1. F at the Σ9 (114)[1-10] symmetric tilt grain boundary in bcc W, most stable site, one solute atom per 0.85 nm²: DFT-r2SCAN nearest W neighbor distance of the F solute 2.13 Å, q_Bader of the F solute -0.82 e, atomic volume of the F solute (Voronoi) 14.2 Å³